Calculated properties

When Sr3GeO in Pnma is calculated with HSE, the theoretical minimum direct band gap is 0.73 eV.

When Pb2TiO4 in P4_2/mbc is calculated with r²SCANh, the theoretical minimum direct band gap is 2.89 eV, the theoretical band gap including spin-orbit coupling is 2.65 eV, the density ρ is 7.74 g/cm3 and the formation energy ΔE_cp relative to the most competing phases is 15 meV per atom.